At the HSE06 level, an In-for-Zn substitution in Zn2Au2La (I4/mmm) (substitution level 1/10) shows an electronic density of states near the Fermi level (within about 0.4 eV) of 0.454 states/eV per atom.
According to PBEsol, the (100) surface of SrAuCuSi2 (I-4m2) (6.4 Å film) has a theoretical VBM–CBM gap of 0.00 eV.